Calculated properties

[GW (G0W0@PBE)] GaAlAs2 (P3m1): computed smallest valence-to-conduction band gap at the same k-point = 1.765 eV
[HSE06@PBE] Ruddlesden-Popper Sr2ZrO4 (#139), +0.5% uniaxial strain along [110]: computed smallest valence-to-conduction band gap at the same k-point = 5.301 eV
[HSE06 hybrid DFT] RbMg2AsSe (I-4m2): computed smallest valence-to-conduction band gap at the same k-point = 1.421 eV
[HSE06@PBE] ordered Al0.75In0.25P (#215), -0.5% biaxial strain in the (001) plane: computed smallest valence-to-conduction band gap at the same k-point = 2.376 eV
[GW (G0W0@PBEsol)] elemental sulfur (#154): computed smallest valence-to-conduction band gap at the same k-point = 4.565 eV
[GW (G0W0@PBE)] vacancy-ordered double perovskite cesium chlorostannate, +2% biaxial strain in the (001) plane: computed smallest valence-to-conduction band gap at the same k-point = 5.275 eV; vs measured: unstrained Cs2SnCl6 (vacancy-ordered double perovskite, Fm-3m): band gap 3.9 eV
[GLLB-SC] ordered Sn0.5Si0.5O2 (#65), +1% biaxial strain in the (010) plane: computed smallest valence-to-conduction band gap at the same k-point = 4.200 eV
[HSE06 hybrid DFT] hafnium(IV) sulfide, 2D form: computed smallest valence-to-conduction band gap at the same k-point = 2.967 eV